r2SCAN-L run on AlB2-type magnesium diboride finished: D(E) averaged from about 0.4 eV below to about 0.4 eV above EF = 0.223 states/eV per atom
HSE06 run on ordered Zn0.5Hg0.5S (space group Pmn2_1) finished: mean atomic volume = 23.9 Å^3/atom
r2SCAN run on Ca2AuGa3 (space group Cm) finished: minimum first-shell distance around Ga = 2.607 Å
vdW-DF2 run on ordered GaP0.5As0.5 (space group P3m1), ε_biax = -1% in the (0001) plane finished: mean atomic volume = 24.1 Å^3/atom
PBEsol run on BaMgSe2O6 (space group R-3) finished: mean atomic volume = 14.8 Å^3/atom
PBEsol run on Nd6IrO12 (space group R-3) (remark: doubtful) finished: maximum site-projected spin moment = 2.628 μ_B
BEEF-vdW run on NiSn (space group P2_13) finished: calculated electronic band gap = 0.00 eV
HSE06 run on Pt3Pd3GeSi2 (space group P-62m) finished: D(E) averaged from about 0.2 eV below to about 0.2 eV above EF = 0.148 states/eV per atom